Calculated properties

| Formula | Case | Functional | Electron work function [eV] |
|---|---|---|---|
| NbS2 | S_Nb[0] defect in a sheet, periodic cell with 36 atoms | DFT (LDA) | 6.2 |